Computed values

| compound | case | method | remark | pre-reaction highest occupied energy level of the slab with respect to vacuum [eV] | position of the slab's lowest empty level prior to reaction, with the vacuum level set to zero [eV] | outward dipole moment of the cell at the TS relative to the unreacted surface [e Å] |
|---|---|---|---|---|---|---|
| amorphous SiO2 with 1.4 free OH per nm² | etch step (*O)2Si(OH)2 + H2O(g) → (*O)Si(OH)3 + *OH (H2O breaking the Si-O back bond; once the site has reacted with 1 H2O), at the Si that starts bonded to O at 1.61, O at 1.62, O at 1.63 and O at 1.63 Å, whose 1.63 Å bond breaks, 1.45 nm² cell | r²SCAN+rVV10 | one patch of a glass that a learned potential made; one site of one small amorphous model; the surface is metastable, as it has a lower form | -7.64 | -1.88 | -0.18 |